Computed values

We ran r2SCAN+rVV10 on h-BN [P63/mmc] and found that its conduction-band effective mass is 0.54 m0.
When hexagonal BaLiBi [P6₃/mmc, No. 194] is calculated with hybrid DFT (HSE06) (remark: doubtful), the conduction-band effective mass is 0.34 m0.
We ran hybrid DFT (HSE06) on rhombohedral NaCdI₃ [R3̄, No. 148] (-2% (0001) biaxial strain) and found that its conduction-band effective mass is 0.28 m0.
We ran WC on tetragonal Ba₂SeH₂ [I4/mmm, No. 139] (under uniaxial strain of +0.8% in the [100] direction) and found that its conduction-band effective mass is 0.43 m0.